Calculations on a Cs-on-Ba substitution in Ba2IrPt3Ge4 (No. 115) (substituted fraction x = 1/8) with PBEsol yield an energy of substitution of 2.76 eV. Calculations on the (11-20) surface of TiS (P63/mmc) (4.8 Å film) with PBEsol yield an E_surf of 1.46 J/m^2. Calculations on a (001)-oriented LaAs2 surface (No. 14) (10.2 Å thick) with HSE06 yield an average nearest-neighbor distance ⟨d_NN⟩ of 2.668 angstrom, an extent of the slab's atomic coordinates along the surface normal of 8.392 angstrom and a minimum interatomic distance of 2.487 angstrom. Calculations on a (110)-oriented ordered PbS0.25Se0.5Te0.25 surface (No. 123) (15.4 Å thick) with r2SCAN (remark: doubtful) yield an E_surf of 0.13 J/m^2. Calculations on a (100)-oriented BaPdSi3 surface (No. 107) (6.6 Å thick) with r²SCAN+SOC yield a work function Φ of 3.57 eV. Calculations on a (100) film of Zr2Ge (about 10 Å thick, with Ti for the outermost Zr) with r2SCAN yield a magnetization M of 0.30 μ_B/atom. With LDA, we obtain for a (110)-oriented HfZr2Ag surface (No. 123) (6.7 Å thick) a mean density of states in a window of roughly ±0.2 eV centred on E_F of 1.604 states/eV per atom. With PBEsol, we obtain for the (110) surface of Au4Ag (C2/m) (10.3 Å film) a mean density of states in a window of roughly ±0.2 eV centred on E_F of 0.273 states/eV per atom. Calculations on the (100) surface of Ti5AlSn2 (I4/mcm) (10.5 Å film) with LDA yield a theoretical band gap of 0.00 eV. With r2SCAN, we obtain for a Se-on-S substitution in KNa2PO3S (No. 8) (substituted fraction x = 1/4) an energy of substitution of 0.45 eV. Calculations on a (110)-oriented CsCl-type CsH surface (No. 221) (15.8 Å thick) with PBEsol yield an E_surf of 0.19 J/m^2. With r2SCAN, we obtain for a C-on-Ge substitution in ilmenite-type MgGeO3 (substituted fraction x = 1/8) a length of lattice vector a of 4.942 angstrom, a c-axis lattice parameter of 13.86 angstrom, an average of the 6 shortest interatomic distances from the doping site of 2.081 angstrom and a change in average atomic volume of 0.793 %. With r²SCAN+D3(BJ), we obtain for an ultrathin sheet of Sn2PtS4Se2 (No. 8) (number of layers: 1) a CBM effective mass of 0.79 mₑ. With HSE06, we obtain for Co substituting for Li (site 1 of 2) in Li2BeSiTe4 (I-4) (1 in 8) a theoretical E_gap (HOMO-LUMO) of 1.188 eV, a net μ_spin per cell of 2 Bohr magnetons and a largest on-site spin moment of 1.909 Bohr magnetons. With HSEsol, we obtain for a (100)-oriented Pt2Pd8Bi surface (No. 12) (6.9 Å thick) (remark: doubtful: it includes the strain energy of another functional's geometry) an E_surf of 2.14 J/m^2. Calculations on a (10-11)-oriented CoNi4 surface (No. 166) (4.2 Å thick) with PBEsol yield a magnetization M of 0.92 μ_B/atom. With PBEsol, we obtain for Sr2Ni3Pd3Sn (No. 1) a formation energy from the elements of -0.28 eV/atom. With HISS, we obtain for a (10-10)-oriented Zr3Ir2PdAl3 surface (No. 189) (12.3 Å thick) a mean density of states in a window of roughly ±0.2 eV centred on E_F of 0.489 states/eV per atom. With r2SCAN, we obtain for Au substituting for Ag in ZrNi4Ag (F-43m) (1 in 4) an energy of substitution of -0.68 eV. Calculations on a neutral interstitial O atom in ordered Ga0.75Al0.25N (No. 42) (vs. pure elements, 32 atoms/cell) with MACE-MPA-0 (machine-learned potential) yield an E_form of 1.32 eV. Calculations on the (11-20) surface of Na4CdAs2 (R-3m) (12.8 Å film) with HISS yield a theoretical band gap of 1.09 eV. With r2SCAN, we obtain for an Ag-on-Mg substitution in Mg2Cu3P (No. 194) (substituted fraction x = 1/12) an energy of substitution of 0.40 eV. With r2SCAN, we obtain for Y2AlCoIr2 (No. 12) a mean density of states in a window of roughly ±0.4 eV centred on E_F of 0.790 states/eV per atom and an excess enthalpy over a mechanical mixture of R-3m Y2AlCo3 and R-3m Y2AlIr3 of -29.08 meV per atom. Measurements on ZrZn (Pm-3m) find a = 3.336 Å (CsCl type). Calculations on B2 ZrZn with r2SCAN yield a length of lattice vector a of 3.323 angstrom. With mBEEF, we obtain for a Mo-on-Mg substitution in cubic Mg3N2 (substituted fraction x = 1/24) a net μ_spin per cell of 4 Bohr magnetons and a largest on-site spin moment of 2.442 Bohr magnetons. Calculations on the neutral Sb vacancy in Sc6IrSb2 (No. 157) (vs. pure elements, 27 atoms/cell) with MACE-MPA-0 (machine-learned potential) yield an E_form of 3.33 eV. With r²SCAN+SOC, we obtain for ScPdSi (Pnma) a mean density of states in a window of roughly ±0.4 eV centred on E_F of 0.528 states/eV per atom. With PET-OMat-S (machine-learned potential), we obtain for Ti2HfIr2CoAlGa (No. 24) (remark: doubtful: it relaxed to a cell whose proportions differ from the given one's by over 8%) a volume per atom of 15.2 Å³ per atom. With HISS, we obtain for MgScInS4 (Imma) a theoretical largest gap near E_F of 2.245 eV and a theoretical E_gap (HOMO-LUMO) of 2.245 eV. With r²SCAN+D3(BJ), we obtain for a (100)-oriented Ga2O3 surface (No. 60) (11.0 Å thick) an E_surf of 1.61 J/m^2. Calculations on a (001)-oriented USb surface (No. 225) (18.3 Å thick) with PET-OMat-S (machine-learned potential) yield an E_surf of 0.62 J/m^2. Calculations on an ultrathin sheet of ordered Hf0.25Zr0.75S2 (No. 10) (2 monolayers) with HSE03 yield a theoretical band gap of 1.76 eV.